crystal  symmetry  case  method  result
Al3Sc  Pm-3m  L12 structure, in uniaxial strain normal to (111), lateral lattice held  r2SCAN  E_strain at tensile strain ε = 18% 212.7 meV atom⁻¹; E_strain at tensile strain ε = 21% 264.2 meV atom⁻¹; E_strain at tensile strain ε = 24% 314.9 meV atom⁻¹
gaseous Mn(SiH3)(CO)5⁻  -  doublet, anion of: pentacarbonyl(silyl)manganese  ωB97X-D3(BJ)  Hirshfeld charge on Mn -0.15 e; net Hirshfeld charge of the SiH3 fragment -0.21 e; lowest net charge of one carbonyl ligand from Hirshfeld population analysis -0.17 e; highest sum of the C and O Hirshfeld charges within one carbonyl ligand -0.10 e; Hirshfeld Nα − Nβ for the Mn atom 0.37; silyl Hirshfeld spin population 0.02